compound  space group  system  theory  remark  isotropic ³¹P hyperfine coupling a [MHz]  axial ³¹P hyperfine coupling b (A∥ = a + 2b) [MHz]
4H-SiC  P63mc  Mg on Si's site next to P on Si's site, 4H polytype, charge 0, spin 1/2, on the quasi-cubic site of Si and the quasi-cubic site of Si, about C1 symmetry, nucleus: P with 4 C at 1.74 to 1.84 Å, part of the defect, 3.79 Å from the atom with the most spin  DFT-HSE06  the isotropic part lacks core polarization  -5.28  0.49
zinc-blende gallium phosphide  F4̄3m  O-for-P substitution paired with a Zn-for-Ga substitution, charge -1, spin 1/2, about Cs symmetry, nucleus: P with 4 Ga at 2.35 to 2.38 Å, 2.38 Å from the atom with the most spin, mean of 2 alike  r2SCAN on HSE06 geometries  this charge is never the stable one; the isotropic part lacks core polarization  118  14.1